{"formula": "Al3 As1 P1 Sb1", "sg": "#8", "case": "(001)-plane biaxial strain: +3%", "xc": "SevenNet-l3i5 (machine-learned potential)", "volume [Å3/atom]": 25.7}
{"formula": "Ta3NbS8", "sg": "Pmm2", "case": "-0.5% biaxial strain in the (010) plane", "xc": "PBE+D3(BJ)", "a-axis lattice constant [angstrom]": 3.282, "length of lattice vector b [angstrom]": 11.68, "lattice parameter c [angstrom]": 5.693, "theoretical density [g/cm3]": 6.788, "mean nearest-neighbour (NN) spacing [angstrom]": 2.460, "minimum distance from Ta to its nearest neighbors [angstrom]": 2.452}